DFT results

Calculations on Ba5Al2Sb6 (Pbam) with r2SCAN+rVV10 yield a net spin moment of 0.00 Bohr magnetons per atom. With DFT-r2SCAN, we obtain for the (101) surface of ZrAs2 (Pnma) a surface energy σ of 1.09 J m-2. Calculations on Cu2GeSe2S (Cc, #9) with r2SCAN+rVV10 yield a ΔEf of -0.31 eV atom⁻¹. With r2SCAN+rVV10, we obtain for RbBaVS4 (P21/m, #11) a modulus of rigidity of 11 GPa and a modulus of elasticity of 27 GPa. Calculations on TlAgZn2S4 (I-42m) with DFT-r2SCAN yield a modulus of rigidity of 22 GPa and a modulus of elasticity of 58 GPa. With DFT-r2SCAN, we obtain for Pr3Au5In (Amm2) a modulus of rigidity of 25 GPa and a modulus of elasticity of 69 GPa. Calculations on LiRhGe (P4/nmm, #129) with DFT-r2SCAN yield a bulk modulus B0 of 63 GPa. Calculations on In3Se2S2 (C2/m, #12) with r2SCAN+rVV10 yield a Wulff shape elongation of 1.23, a Wulff shape flatness of 1.26, a dominant facet family's share of the equilibrium crystal shape (ECS) area of 16 %, a weighted surface energy of the Wulff shape of 0.41 J m-2, a formation energy ΔEf for a 5 nm crystallite of -0.607 eV atom⁻¹ and a sphericity of the equilibrium crystal shape of 0.93. Calculations on V12MnGe3 (Pmmm, #47) with DFT-r2SCAN yield a D_calc of 6.98 g/cm^3, a formation energy ΔEcp relative to the most competing phases of 15 meV atom⁻¹, an E_coh of 4.74 eV atom⁻¹ and a DOS(EF) of 0.82 per eV per atom. Calculations on Y2Mg2Os (I4/mmm) with r2SCAN+rVV10 yield a D_calc of 5.84 g/cm^3, a formation energy ΔEcp relative to the most competing phases of 4 meV atom⁻¹, an E_coh of 4.35 eV atom⁻¹ and a DOS(EF) of 0.43 per eV per atom. With the Bethe-Salpeter equation (on r2SCAN's bands), we obtain for Sr4Zr3O10 (Pbca, #61) a BSE binding energy of the lowest singlet exciton of 0.564 eV, a splitting between the lowest singlet and the lowest bright exciton of 143 meV, an energy difference ΔE between the first non-dark singlet state and the lowest singlet state of 24 meV and a ΔEST of 21.2 meV. With DFT-r2SCAN, we obtain for In24TaAs7O56 (C2, #5) a ΔEf of -1.75 eV atom⁻¹. With r2SCANh, we obtain for AlVW2O8 (P2/c, #13) a maximum on-site magnetic moment of 1.51 μB, a volume magnetization μ0M of 0.00 T and a FM stabilisation energy against the most favourable competing order of -1 meV per magnetic atom. With DFT-r2SCAN, we obtain for Ba3Al3N5 (P-1, #2) a self-trapped hole level depth of 1.01 eV and a stabilisation energy of the self-trapped hole relative to the delocalised hole of 0.30 eV. Calculations on the (1 1 0) NaCl-type stannous selenide surface with r2SCAN+rVV10 yield a surface energy σ of 0.36 J m-2. Calculations on Nb3WSe8 (P63/mmc, #194) with r2SCAN+rVV10 yield a D_calc of 7.00 g/cm^3, a formation energy ΔEcp relative to the most competing phases of 14 meV atom⁻¹, an E_coh of 5.07 eV atom⁻¹ and a DOS(EF) of 0.46 per eV per atom.